Calculated properties

With DFT (PBEsol), we obtain for a neutral Ag-on-Ti antisite (next to 8 Al, 2 Ni and 2 Ti) in Ti4NiAgAl6 (Imm2) (24-atom cell) a near-Fermi-level density of states (DOS, window half-width ≈ 0.4 eV) of 0.703 states/eV per atom.